DFT results

Within GFN1-xTB (tight binding), tetragonal Ga5As4Sb (space group I-4m2) (remark: without LO-TO splitting) is found to have a top zone-centre optical mode of 240 cm⁻¹.

Within r2SCAN, CsHF2 (space group R-3m) (remark: doubtful: two programs disagree under PBEsol; without LO-TO splitting) is found to have a top zone-centre optical mode of 1320 cm⁻¹.